{"compound": "CaAl₂Sb", "space_group": "P4/mmm", "method": "r²SCAN", "remark": "doubtful", "Fermi velocity averaged over the Fermi surface [10⁵ m/s]": 7.606}
{"compound": "B2 CoGa", "space_group": "Pm-3m", "method": "r²SCAN", "Fermi velocity averaged over the Fermi surface [10⁵ m/s]": 2.642}